1. reaction Ti(cyclo[CCHCHCHCH])(N(CH3)2)3* → Ti(N(CH3)2)3* + cyclo[CCHCHCHCH]* on Al-terminated Al3Ti(110): optB88-vdW//rev-vdW-DF2 (remark: the same calculation in rev-vdW-DF2 missed its lab check; the barrier may be too low, as DFT didn't follow the whole path) activation barrier relative to the adsorbed reactant 0.56 eV
2. gas-phase dissociation MoCl4(NEtMe) → MoCl4 + NEtMe: ωB97M-V//ωB97X-D3(BJ) (remark: not checked against measurements) bond dissociation energy (BDE) at 0 K 1.71 eV
3. gas-phase reaction AlMe2Cl(AsH3) → AlMe2Cl + AsH3: CCSD(T)//PBE0-D3(BJ) enthalpy of bond dissociation at 298 K 35.8 kJ mol⁻¹
4. aqueous oxidation of the Si-Si bond of Si(OSiH3)(SiH3)2-SiH3 (a cluster model of silicon under its native oxide) by H2O2, 3 more waters included explicitly, 1 mol dm⁻³ etchant, oxidation proceeds stepwise: r2SCAN-D4/SMD//B3LYP-D4 (remark: this method missed its lab check; the change with temperature is unreliable) log10 of the reaction rate per bond in 1/s from the Eyring equation at 80 °C with 1 M etchant 0.5
5. an isolated pair of neutral Ba and Tl atoms, lowest electronic state found, relative to the separate atoms: scalar-relativistic r2SCAN (remark: not checked against measurements; lacks spin-orbit coupling, which matters here) V(r = 2 Å) 8.714 eV, V(r = 2.2 Å) 4.016 eV, V(r = 2.4 Å) 1.359 eV, V(r = 2.6 Å) -0.074 eV, V(r = 2.8 Å) -0.788 eV
6. Ge, v(Ge), at the measured lattice, charge -1, spin 1/2, about Cs symmetry, nucleus: Ge with 3 Ge at 2.48 to 2.57 Å, 3.49 Å from the atom with the most spin, mean of 2 alike: HSE06 (remark: probably depends on the cell's size; sensitive to the k-mesh) Voronoi spin population of the atom 0.031 electrons, spin-up minus spin-down s occupation in the atom's PAW sphere 0.005 electrons, local p-channel spin population (PAW-sphere projection) 0.009 electrons, integrated d spin density inside the atomic PAW sphere 0.002 electrons
7. amorphous Al2O3 with 7.2 OH per nm², O atom (bonded to C and Ti; accepting an H bond from O; one of 3 alike) of intact adsorbed Ti(OMe)4, coverage 0.90 per nm²: r2SCAN ΔSCF on r2SCAN+rVV10 geometries (remark: not checked against measurements; one small patch, and a learned potential made the glass; the surface is metastable, as it has a lower form) core-level O 1s binding-energy shift (relative to O bonded to C and Ti in gaseous Ti(OMe)4) 0.20 eV, initial-state part of the O 1s shift (relative to O bonded to C and Ti in gaseous Ti(OMe)4) 1.09 eV, final-state (screening) part of the O 1s shift (relative to O bonded to C and Ti in gaseous Ti(OMe)4) -0.89 eV
8. loss of one H atom from adsorbed HN(CH3)2 to the Co/Si-terminated CoSi(100) surface, leaving N(CH3)2* and H*: r2SCAN+rVV10//rev-vdW-DF2 (remark: the same calculation in rev-vdW-DF2 missed its lab check; the slab's lower magnetic state isn't used) activation barrier relative to the adsorbed reactant 1.17 eV, transition-state energy relative to the gas-phase reactant -0.47 eV
9. C_i near the SiO2/4H-SiC(11-20) interface, 0.9 Å into the amorphous SiO2 from interface 1, bonded to 1 C + 1 O at charge +2, bonded to 1 O at charge -2: HISS (remark: one site in one model; includes a wider rearrangement of the stack; the defect moves or rebonds away from this site; the same calculation in HSE06 missed its lab check) E(+2/0) − E_V in terms of the 4H-SiC valence band edge 0.65 eV
10. Ni(acac)2 adsorbed on Al/Ni-terminated NiAl(110) precovered with 12.2 Al per nm², 1.64 nm² cell, acac: acetylacetonate: RPBE//rev-vdW-DF2 (remark: the same calculation in rev-vdW-DF2 missed its lab check on clean surfaces; an adsorbed state may be short-lived; it binds differently on the clean surface) change in adsorbate binding energy from the clean surface (positive = weakened, negative = strengthened) -0.08 eV
11. HfO2:Gd (Pca2₁, 6.25% cation-site substitution, 1.56% of O sites vacant for charge balance), fully relaxed, one Hf30Gd2O63 SQS, lowest unconstrained polarization switching pathway found for 32 f.u.: HSE06 on r2SCAN+rVV10 geometries (remark: not checked against measurements) ferroelectric switching barrier 60.3 meV per formula unit
12. the reaction CH2NC* → CHNC* + H* on Co(0001): r2SCAN+rVV10//rev-vdW-DF2 (remark: the same calculation in rev-vdW-DF2 missed its lab check) activation barrier relative to the adsorbed reactant 0.45 eV
13. clean Ru(0001), reaction RuO4 → RuO3* + O* at a full inhibitor layer of HCOOH (bound by HCOOH → CHO2* + ½ H2; 7.6 per nm²), 10 Pa gas pressure, 1.57 nm² cell: transition-state theory on r2SCAN+rVV10 (remark: not checked against measurements; from a constrained structure, not a true saddle; other bonds change too; the top may be a constrained point on the way into the layer; with estimated vibrations) log10(A / s⁻¹) for the reaction from the adsorbed state at 250 °C 13.2, log10 k_fwd (k_fwd in s⁻¹, adsorbed reactant) at 250 °C 2.8
14. amorphous In-Ga-Zn-O (In:Ga:Zn = 1:1:2), In atom (bonded to 5 O; to 6 O without the defect; 2.45 Å from the defect) at an O vacancy holding two H (charge +2; as one H on metal and a hydroxyl; the missing O was bonded to 2 In and 2 Zn; nearest metals Zn at 1.8 Å, In at 2.1 Å, In at 2.4 Å, Zn at 3.0 Å and Ga at 3.4 Å): r2SCAN (remark: such values missed their lab check, which had only other elements; a learned potential made the glass) ¹¹⁵In quadrupole coupling C_Q (eQV_zz/h) -240 MHz, EFG asymmetry parameter η 0.87
15. e + MgI(NH2) → NH2 + MgI+ + 2e (dissociative ionization, gas phase): B2GP-PLYP-D3(BJ)//ωB97X-D3(BJ) (remark: not checked against measurements) thermodynamic threshold energy at 0 K 10.88 eV
16. IrAl (Pm-3m), 1/2[1-11](110) slip, 3% compressive strain normal to the plane, including the work done against the constant normal stress: PBEsol on r2SCAN geometries (remark: not checked against measurements; the energy rises all the way to the end) unstable SFE with out-of-plane relaxation only 1805 mJ/m²
17. gaseous OsO3F2, name: difluorotrioxoosmium: ωB97M-V without VV10//ωB97X-D3(BJ) (remark: not checked against measurements) mean electronic polarisability at zero frequency 7.61 Å³
18. the gas-phase reaction AlMe2Cl(NH2Me) → AlMe2Cl + MeNH2: ωB97M-V//PBE0-D3(BJ) (remark: this method missed its lab check) enthalpy of bond dissociation at 298 K 127.4 kJ mol⁻¹, Δ_rG (298 K, 1 bar) 79 kJ mol⁻¹, Δ_rG (500 K, 1 bar) 46 kJ mol⁻¹, Δ_rG (700 K, 1 bar) 14 kJ mol⁻¹
19. the gas-phase dissociation Rh(MeCp)(C2H4) → Rh(MeCp) + C2H4: ωB97M-V//ωB97X-D3(BJ) (remark: not checked against measurements) bond dissociation energy (BDE) at 0 K 1.77 eV
20. amorphous Ta2O5 with 4.7 OH/nm², reaction O-H* + Ru(EtCp)2 → O-Ru(EtCp)* + EtCpH (Ru(EtCp)2 = bis(ethylcyclopentadienyl)ruthenium), 10 Pa gas pressure, 1.27 nm² cell: transition-state theory on r2SCAN+rVV10 (remark: this method missed its lab check on sticking probabilities; one patch of a glass that a learned potential made; the slab has a lower form) Arrhenius activation energy of the surface reaction starting from the adsorbed state at 250 °C 1.51 eV, log10(A / s⁻¹) for the reaction from the adsorbed state at 250 °C 11.5, log10 k_fwd (k_fwd in s⁻¹, adsorbed reactant) at 250 °C -3.0, base-10 logarithm of the reverse rate coefficient in s⁻¹ at 250 °C 10.9, base-10 logarithm of the reactive sticking coefficient, 250 °C -8.6
21. F-bearing a-SiO2 + 4.1 HF(ads)/nm² in a rearranged geometry, reaction HF(g) → HF(surface, split or whole), surface area of 1.45 nm² per cell: HSE06//r2SCAN+rVV10 (remark: not checked against measurements; a rebuilt layer, which a real surface needn't reach; one patch of a glass that a learned potential made) coverage-averaged reaction energy, 0 → this coverage -0.59 eV, mean energy change of the reaction on going from 2.8 nm⁻² to this coverage -0.53 eV
22. Si30C10O55H30 supercell representing OSG (SiCOH) with 1 terminal methyl per 3 Si, one H2 molecule, at the bottleneck in one periodic cell, closest contact 2.25 Å between H of the gas and H of the glass, opening centred 2.11 Å from the nearest atom of the undisturbed structure: PBE0-D3(BJ) on r2SCAN+rVV10 geometries (remark: not checked against measurements; the glass is a bond-switching model; the top is approximate, as no saddle converged) permeation barrier (highest point on the lowest-barrier path through the glass, relative to the free gas) 0.15 eV, diffusion energy barrier ΔE_diff (top of the easiest pathway through the glass, with the lowest-energy site as zero) 0.29 eV
23. BAs (F-43m), 1/2[1-10](111) slip, shuffle plane, n-type with a carrier density of 10×10²⁰ cm⁻³: PBEsol on r2SCAN geometries (remark: not checked against measurements) unstable SFE with out-of-plane relaxation only 2527 mJ/m²
24. wz-ZnO with a cation-site Mg concentration of 33.3%, (0001) epitaxial film, +3% biaxial strain, alloy modeled by one Zn32Mg16O48 SQS, polarization reversal of 48 formula units along the lowest path found without constraints: r2SCAN+rVV10 (remark: not checked against measurements) ferroelectric switching barrier 44.6 meV per formula unit